Task: estimate the PBEsol result for Ni12AlGaSi2 (No. 139) (remark: doubtful: it includes the strain energy of another functional's geometry).
Answer: excess enthalpy over a mechanical mixture of P4/mmm Ni$_{6}$GaSi and P4/mmm Ni$_{6}$AlSi 1.128 meV/atom